First-principles data

crystal  symmetry  system  theory  remark  result
alpha-quartz SiO2  P3221  Re on Si's site, charge +2, spin 1/2, about C2 symmetry, nucleus: O with 2 Si at 1.58 to 1.63 Å, 4.08 Å from the atom with the most spin, mean of 2 alike  DD-PBE0 on HSE06 geometries  -  Fermi contact hyperfine coupling a_iso of ¹⁷O -0.74 MHz; ¹⁷O anisotropic HFCC A_aniso (A∥ = A_iso + 2A_aniso) -0.63 MHz; CQ(¹⁷O) -5.69 MHz; net spin within the atom's Voronoi cell 0.002 electrons
isolated Y adatom on Au(111)  -  -  transition-state theory on r2SCAN+rVV10  this method missed its lab check on barriers; the prefactor is assumed, and may be tenfold off  surface exchange rate per path for the adatom at 25 °C 3.9e+06 s⁻¹; surface exchange rate per path for the adatom at 100 °C 5.9e+07 s⁻¹; surface exchange rate per path for the adatom at 250 °C 1.3e+09 s⁻¹; surface exchange rate per path for the adatom at 400 °C 7.1e+09 s⁻¹
monoclinic β-Ga2O3 (C2/m) with 1.67% of the Ga atoms replaced by Lu (6.3×10²⁰ cm⁻³)  -  neutral periodic dopants (6 O neighbours), undoped r2SCAN lattice, m site symmetry  r2SCAN meta-GGA  not checked against measurements  average first-shell distance around lutetium 2.159 Å; distance from Lu to its closest neighboring atom 2.090 Å; d_max(Lu–NN) 2.232 Å; deviation of the lutetium position from the ideal site 0.09 Å; average distance from the original host atom to its nearest neighbors before substitution 1.998 Å
monoclinic HfO2  P21/c  S on O's site next to W on Hf's site, charge +1, spin 1/2, on the O site with 4 Hf at a mean 2.20 Å, about C1 symmetry, nucleus: Hf with 7 O at 2.03 to 2.25 Å, 3.27 Å from the atom with the most spin, mean of 2 alike  HSE06 hybrid DFT  -  net spin within the atom's Voronoi cell 0.006 electrons; atomic d spin population ρd (PAW sphere) 0.004 electrons
ordered Hf0.5Zr0.5O2  Pc, No. 7  Mg_Hf-Si_Hf, polar orthorhombic phase, Hf and Zr in alternate (001) planes, charge -1, spin 1/2, about C1 symmetry, nucleus: Hf with 7 O at 2.04 to 2.20 Å, 2.04 Å from the atom with the most spin  r2SCAN on HSE06 geometries  this charge is never the stable one  net spin within the atom's Voronoi cell -0.017 electrons
Pt(111)/wz-Al0.67Sc0.33N(0001)/Pt(111) heterostructure under short-circuit conditions  -  8 cation planes thick, ordered alloy with zigzag chains of the rarer cation, fcc Pt strained to fit the film, abrupt single-domain model, with Al in place of the metal of the electrode's first plane at its top interface, polarized toward the top interface, planes counted from the interface that the polarization points away from  r2SCAN+rVV10  not checked against measurements; an electrode reconstructed  PDOS of cation plane 7 at the Fermi level 0.0048 per eV per cation; PDOS of cation plane 8 at the Fermi level 0.034 per eV per cation
amorphous InZnO_x (In/Zn = 1/5)  -  Zn atom (bonded to 4 O; 2.53 Å from the defect) at an O vacancy (charge +2; the missing O was bonded to 1 In and 3 Zn; nearest metals Zn at 1.7 Å, Zn at 1.9 Å, Zn at 2.5 Å, In at 2.7 Å and Zn at 3.3 Å)  r2SCAN meta-GGA  not checked against measurements; a learned potential made the glass; includes a lasting rearrangement of the glass; without the cell's charged background, about 0.2 eV higher per unit of positive charge; with the core hole its sign may differ  ΔEB(Zn 1s, initial state) with respect to the pristine-film Zn average -0.03 eV; initial-state Zn 1s core-level shift (CLS) from the same atom's binding energy in the pristine structure -0.09 eV
trinickel aluminide  Pm-3m, No. 221  He_i migration  r2SCAN+rVV10 + harmonic transition-state theory on rescaled r2SCAN geometries and vibrations  not checked against measurements; run without spin, though r2SCAN would give the crystal moments; most of the impurity would be trapped at vacancies, so a measured diffusivity would be lower  log₁₀ D (D in m²/s) at 100 °C -15.4; log₁₀ D (D in m²/s) at 400 °C -11.1; log₁₀ D (D in m²/s) at 800 °C -9.1; diffusion Ea (local Arrhenius slope, 400 °C) 0.71 eV; log₁₀ of the diffusivity prefactor in m²/s at 400 °C -5.8